Calculated properties

Compound & System & Functional & Remark & ⁷¹Ga quadrupolar coupling constant C_Q [MHz] \\
\hline
amorphous indium-gallium oxide (1:5 In:Ga) & Ga atom (bonded to 4 O at 1.82 to 1.88 Å) (the higher in coupling of 2 such), pristine structure from quench run 5 & HSE06 on r²SCAN geometries & such values missed their lab check; a learned potential made the glass & 15.9 \\